First-principles data

- free pair of neutral magnesium and nickel atoms, lowest-energy state found, zero impact parameter, as a function of c.m. collision energy: scalar-relativistic PBE0 (remark: not checked against measurements) closest-approach distance at 1000 eV 0.4341 Å, closest-approach distance at 3000 eV 0.2874 Å
- hydroxylated MgO(111), with 13.1 bridging OH per nm², after replacing 13.1 OH per nm² by Cl, 0.92 nm² cell: r2SCAN+rVV10 (remark: a rebuilt layer, which a real surface needn't reach) VBM of the upper half of the slab vs. vacuum -7.44 eV
- α-aluminium oxide, tantalum at the aluminum position, q = +2: PBEsol tantalum–oxygen distance for the 3 closest oxygen neighbors 1.91 Å, Ta–O bond-stretching stiffness for each of the 3 O atoms closest to Ta 18.4 eV/Å², interatomic distance r between Ta and its 4th–6th closest O atoms 2.04 Å, k_stretch(Ta–O) for the 4th–6th nearest O 7.3 eV/Å²
- ordinary Hf–O bond in the vicinity of the interface of amorphous HfO2 on amorphous InGa3Zn2O8, 3.0 Å into the amorphous HfO2 from interface 1, total charge 0, reaction: Hf-O + H2 → Hf-H + H-O: HSE06 + transition-state theory with a kT/h prefactor (remark: one path at one site in one model; the reactants have a lower arrangement; not checked against measurements) log10 kf (kf in s⁻¹, ZPE-corrected) at 125 °C 8.8, log10 kf (kf in s⁻¹, ZPE-corrected) at 400 °C 10.7